crystal	system	method	remark	result
reaction Mo(N(CH3)2)4* → Mo(CH3NCH2)(N(CH3)2)3* + H* on Mo(110) precovered with 3.4 C2H5 per nm²	1.75 nm² cell	harmonic transition-state theory on rev-vdW-DF2	this method missed its lab check on clean surfaces' barriers; may be too fast, as any rise to the separated fragments isn't counted	log10(k1/s⁻¹), forward step, T = 200 °C 9.4; log10(k1/s⁻¹), forward step, T = 300 °C 10.0; log10(k1/s⁻¹), forward step, T = 400 °C 10.4; log10 of the reactive sticking probability at 300 °C, assuming no blocking by the layer 0.0
reaction RhCp(CO)2* + O* → RhCp(CO)* + CO2* on Rh(111) precovered with 5.1 O per nm²	1.57 nm² cell	harmonic transition-state theory on r2SCAN+rVV10//rev-vdW-DF2	the same calculation in rev-vdW-DF2 missed its lab check on clean surfaces' barriers; the barrier may be too high, as the path starts above the reactants' lowest state; the slab's lower magnetic state isn't used; may be too fast, as any rise to the separated fragments isn't counted	common logarithm of the rate constant of the forward reaction in s⁻¹ per site, at 200 °C and unit coverages -2.2; common logarithm of the rate constant of the forward reaction in s⁻¹ per site, at 300 °C and unit coverages 0.5; common logarithm of the rate constant of the forward reaction in s⁻¹ per site, at 400 °C and unit coverages 2.4
the reaction H2* + Br* → HBr* + H* on Al-terminated Al3Ta(110)	-	harmonic transition-state theory on optB88-vdW//rev-vdW-DF2	the same calculation in rev-vdW-DF2 missed its lab check on barriers	common logarithm of the rate constant of the forward reaction in s⁻¹ per site, at 200 °C and unit coverages -6.4; common logarithm of the rate constant of the forward reaction in s⁻¹ per site, at 300 °C and unit coverages -3.5; common logarithm of the rate constant of the forward reaction in s⁻¹ per site, at 400 °C and unit coverages -1.5; lg(k_rev/s⁻¹) at 300 °C, site-normalised, unit coverages 12.3
WO₂Cl₂* + Zn* → WO₂Cl* + ZnCl* on W(110)	-	harmonic transition-state theory on rev-vdW-DF2	this method missed its lab check on barriers; a pose with a barely broken bond is lower; only an estimate, as no saddle converged	common logarithm of the rate constant of the forward reaction in s⁻¹ per site, at 200 °C and unit coverages 10.0; common logarithm of the rate constant of the forward reaction in s⁻¹ per site, at 300 °C and unit coverages 10.4; common logarithm of the rate constant of the forward reaction in s⁻¹ per site, at 400 °C and unit coverages 10.7
elementary step cyclo[C(CHC)CCHCHCH]* + O* -> cyclo[C(CHC)CCCHCH]* + OH* on the Ru(0001) surface	-	harmonic transition-state theory on rev-vdW-DF2	this method missed its lab check on barriers	common logarithm of the rate constant of the forward reaction in s⁻¹ per site, at 200 °C and unit coverages -4.2; common logarithm of the rate constant of the forward reaction in s⁻¹ per site, at 300 °C and unit coverages -1.2; common logarithm of the rate constant of the forward reaction in s⁻¹ per site, at 400 °C and unit coverages 0.9; lg(k_rev/s⁻¹) at 300 °C, site-normalised, unit coverages 5.5
the reaction CH2C* → CHC* + H* on Si-terminated TiSi(210) (axes b < c < a)	-	harmonic transition-state theory on r2SCAN+rVV10//rev-vdW-DF2	the same calculation in rev-vdW-DF2 missed its lab check on barriers	log10(k1/s⁻¹), forward step, T = 200 °C 3.1; log10(k1/s⁻¹), forward step, T = 300 °C 4.8; log10(k1/s⁻¹), forward step, T = 400 °C 6.1; lg(k_rev/s⁻¹) at 300 °C, site-normalised, unit coverages 6.9
the reaction Ir(CH2CHCH2)* + H* → Ir* + CH3CHCH2* on Ir(111)	-	harmonic transition-state theory on RPBE//rev-vdW-DF2	the saddle is only one stage's, and another may be higher; DFT didn't follow the whole path	common logarithm of the rate constant of the forward reaction in s⁻¹ per site, at 200 °C and unit coverages -10.0; common logarithm of the rate constant of the forward reaction in s⁻¹ per site, at 300 °C and unit coverages -6.2; common logarithm of the rate constant of the forward reaction in s⁻¹ per site, at 400 °C and unit coverages -3.6; lg(k_rev/s⁻¹) at 300 °C, site-normalised, unit coverages 6.1
the reaction CH3N(CH3)CHCN(CH3)CH3* → CH3N(CH2)CHCN(CH3)CH3* + H* on Co(0001)	-	harmonic transition-state theory on optB88-vdW//rev-vdW-DF2	the same calculation in rev-vdW-DF2 missed its lab check on barriers	log10(k1/s⁻¹), forward step, T = 200 °C 4.1; log10(k1/s⁻¹), forward step, T = 300 °C 5.7; log10(k1/s⁻¹), forward step, T = 400 °C 6.8; lg(k_rev/s⁻¹) at 300 °C, site-normalised, unit coverages 4.2
scission of surface-bound CNH into surface-bound NH and a carbon adatom on the Si termination of Mo₅Si₃(110)	-	harmonic transition-state theory on rev-vdW-DF2	this method missed its lab check on barriers	log10(k1/s⁻¹), forward step, T = 200 °C -1.4; log10(k1/s⁻¹), forward step, T = 300 °C 1.0; log10(k1/s⁻¹), forward step, T = 400 °C 2.7; lg(k_rev/s⁻¹) at 300 °C, site-normalised, unit coverages -3.3
cleavage of hydrogen from surface-bound CH₃CH₂CH₂CH₂, with CH₃CH₂CH₂CH and H both staying adsorbed, on tetragonal WSi₂(112) terminated by silicon	-	harmonic transition-state theory on rev-vdW-DF2	this method missed its lab check on barriers; the barrier may be too low, as DFT didn't follow the whole path	log10(k1/s⁻¹), forward step, T = 200 °C -2.3; log10(k1/s⁻¹), forward step, T = 300 °C 0.4; log10(k1/s⁻¹), forward step, T = 400 °C 2.3; lg(k_rev/s⁻¹) at 300 °C, site-normalised, unit coverages 3.3
SiCl₂I* → SiClI* + Cl* step on the Si-terminated PtSi(011) slab (axes b < a < c)	-	harmonic transition-state theory on RPBE//rev-vdW-DF2	-	log10(k1/s⁻¹), forward step, T = 200 °C 5.7; log10(k1/s⁻¹), forward step, T = 300 °C 6.9; log10(k1/s⁻¹), forward step, T = 400 °C 7.8; lg(k_rev/s⁻¹) at 300 °C, site-normalised, unit coverages 5.0
the reaction Ti(N(CH3)2)2(NH)Cl2* → Ti(N(CH3)2)2(NH)Cl* + Cl* on N/Ti-terminated TiN(100)	-	harmonic transition-state theory on optB88-vdW//rev-vdW-DF2	the same calculation in rev-vdW-DF2 missed its lab check on barriers	log10(k1/s⁻¹), forward step, T = 200 °C 7.1; log10(k1/s⁻¹), forward step, T = 300 °C 8.2; log10(k1/s⁻¹), forward step, T = 400 °C 8.9; lg(k_rev/s⁻¹) at 300 °C, site-normalised, unit coverages 5.9
the reaction BBB* → B2* + B* on Si-terminated MnP-type RhSi(011) (axes b < a < c)	-	harmonic transition-state theory on optB88-vdW//rev-vdW-DF2	the same calculation in rev-vdW-DF2 missed its lab check on barriers	log10(k1/s⁻¹), forward step, T = 200 °C 3.1; log10(k1/s⁻¹), forward step, T = 300 °C 4.8; log10(k1/s⁻¹), forward step, T = 400 °C 5.9; lg(k_rev/s⁻¹) at 300 °C, site-normalised, unit coverages 11.4
surface decomposition of CH₃CH(CH₃)NCHCH* to CH₃C(CH₃)NCHCH* + H* on the Si termination of NiSi₂(111)	-	harmonic transition-state theory on r2SCAN+rVV10//rev-vdW-DF2	the same calculation in rev-vdW-DF2 missed its lab check on barriers	log10(k1/s⁻¹), forward step, T = 200 °C -1.5; log10(k1/s⁻¹), forward step, T = 300 °C 0.9; log10(k1/s⁻¹), forward step, T = 400 °C 2.7; lg(k_rev/s⁻¹) at 300 °C, site-normalised, unit coverages 6.9
formation of Al(CH₃CH(CH₂)CH₃)* and Cl* from Al(CH₃CH(CH₂)CH₃)Cl* on the RhAl(110) surface terminated by aluminum and rhodium	-	harmonic transition-state theory on r2SCAN+rVV10//rev-vdW-DF2	the same calculation in rev-vdW-DF2 missed its lab check on barriers	log10(k1/s⁻¹), forward step, T = 200 °C 11.9; log10(k1/s⁻¹), forward step, T = 300 °C 12.0; log10(k1/s⁻¹), forward step, T = 400 °C 12.1; lg(k_rev/s⁻¹) at 300 °C, site-normalised, unit coverages 10.9
loss of a C atom from COH* to the Ni/Si-terminated NiSi(111) surface, leaving OH* + C*	-	harmonic transition-state theory on rev-vdW-DF2	this method missed its lab check on barriers	log10(k1/s⁻¹), forward step, T = 200 °C 9.3; log10(k1/s⁻¹), forward step, T = 300 °C 9.8; log10(k1/s⁻¹), forward step, T = 400 °C 10.2
the reaction TiBr4* + H* → TiBr3* + HBr* on Si-terminated C49-TiSi2(021) (axes a < c < b)	-	harmonic transition-state theory on optB88-vdW//rev-vdW-DF2	the same calculation in rev-vdW-DF2 missed its lab check on barriers; probably too high; only an estimate, as no saddle converged	common logarithm of the rate constant of the forward reaction in s⁻¹ per site, at 200 °C and unit coverages 6.4; common logarithm of the rate constant of the forward reaction in s⁻¹ per site, at 300 °C and unit coverages 7.9; common logarithm of the rate constant of the forward reaction in s⁻¹ per site, at 400 °C and unit coverages 8.9
Br loss from SiBr₄* to give SiBr₃* and Br* on the Si-terminated (101̄1) facet of hexagonal-phase MoSi₂	-	harmonic transition-state theory on RPBE//rev-vdW-DF2	the surface itself rearranges; the reactant is unbound in this method, so this means little	log10(k1/s⁻¹), forward step, T = 200 °C 4.2; log10(k1/s⁻¹), forward step, T = 300 °C 5.7; log10(k1/s⁻¹), forward step, T = 400 °C 6.8
MoF₅ + SiCl₃ → MoF₄ + SiCl₃F reaction with all species adsorbed on Si-terminated Mo₃Si(110)	-	harmonic transition-state theory on rev-vdW-DF2	this method missed its lab check on barriers; further bonds break past the saddle	common logarithm of the rate constant of the forward reaction in s⁻¹ per site, at 200 °C and unit coverages 3.7; common logarithm of the rate constant of the forward reaction in s⁻¹ per site, at 300 °C and unit coverages 5.4; common logarithm of the rate constant of the forward reaction in s⁻¹ per site, at 400 °C and unit coverages 6.5
surface decomposition of AlHF* to AlH* + F* on the Al termination of Al₃Ti(110)	-	harmonic transition-state theory on RPBE//rev-vdW-DF2	-	log10(k1/s⁻¹), forward step, T = 200 °C 7.6; log10(k1/s⁻¹), forward step, T = 300 °C 8.6; log10(k1/s⁻¹), forward step, T = 400 °C 9.2; lg(k_rev/s⁻¹) at 300 °C, site-normalised, unit coverages 11.7
reaction NO* → N* + O* on Sc/Si-terminated ScSi(010) (axes c < a < b)	-	harmonic transition-state theory on RPBE//rev-vdW-DF2	-	log10(k1/s⁻¹), forward step, T = 200 °C 12.9; log10(k1/s⁻¹), forward step, T = 300 °C 12.9; log10(k1/s⁻¹), forward step, T = 400 °C 12.9
reaction SiN(C(CH3)(NCH3))(CH3)* → Me-amd* + Si* on Ru/Si-terminated CsCl-type RuSi(110)	Me-amd: N,N'-dimethylacetamidinate	harmonic transition-state theory on optB88-vdW//rev-vdW-DF2	the same calculation in rev-vdW-DF2 missed its lab check on barriers; the barrier may be far too high, as the path may not begin at the reactant's lowest pose	log10(k1/s⁻¹), forward step, T = 200 °C 8.7; log10(k1/s⁻¹), forward step, T = 300 °C 9.4; log10(k1/s⁻¹), forward step, T = 400 °C 9.8; lg(k_rev/s⁻¹) at 300 °C, site-normalised, unit coverages 10.9
ScBr₃(ads) → ScBr₂(ads) + Br(ads) on Al₃Sc(111) with mixed Al/Sc termination	-	harmonic transition-state theory on rev-vdW-DF2	this method missed its lab check on barriers	log10(k1/s⁻¹), forward step, T = 200 °C 4.1; log10(k1/s⁻¹), forward step, T = 300 °C 5.6; log10(k1/s⁻¹), forward step, T = 400 °C 6.6; lg(k_rev/s⁻¹) at 300 °C, site-normalised, unit coverages 11.1; log10 of the reactive uptake coefficient per gas-surface collision at T = 300 °C 0.0
*CH₃N(CH₂)CH₂CH₂N(CH₃)CH₃ → *CH₃N(CH₃)CH₂CH₂NCH₃ + *CH₂ on the Si-terminated (111) facet of CoSi₂	-	harmonic transition-state theory on optB88-vdW//rev-vdW-DF2	the same calculation in rev-vdW-DF2 missed its lab check on barriers	log10(k1/s⁻¹), forward step, T = 200 °C 8.4; log10(k1/s⁻¹), forward step, T = 300 °C 9.3; log10(k1/s⁻¹), forward step, T = 400 °C 9.9; lg(k_rev/s⁻¹) at 300 °C, site-normalised, unit coverages 3.2